Calculated properties

DFT (r2SCAN) run on Y4Hf3Zr3O18 (Cm), external pressure of 7.5 GPa finished: maximum first-shell O–neighbour separation r_max = 2.364 Å, volumetric strain = -3.893 %
SevenNet-0 (machine-learned potential) run on BaLi4Y4 (I4/mmm) finished: formation enthalpy = 0.24 eV atom⁻¹